## α-cristobalite SiO2(101) with 4.9 single silanols per nm², etch step (*CH2)(*O)2SiF + H2O(g) → (*O)2SiF(OH) + *CH3 (H2O breaking the Si-C back bond; CH2 in place of one of the site's O neighbours), 1.63 nm² cell
ωB97M-V//r2SCAN+rVV10 results
remark: not checked against measurements
adsorption energy E_ads prior to reaction, with negative values for exothermic adsorption: -0.54 eV
product energy with respect to the separated reactants: -0.07 eV

## Si(111) capped by a monolayer of H, one on each topmost Si, etch step Br2(g) → Br (on a further H) + Br (on a further Si), with the surface's Si-Si and Si-H parted, which frees HBr (the first reaction of Br2 near the Si-Si back bond of (*Si)2SiBr2; once the site has reacted with 1 HBr), 1.15 nm² cell
HSE06-D3(BJ)//r2SCAN+rVV10 results
remark: not checked against measurements
adsorption energy E_ads prior to reaction, with negative values for exothermic adsorption: -0.46 eV
product energy with respect to the separated reactants: -0.18 eV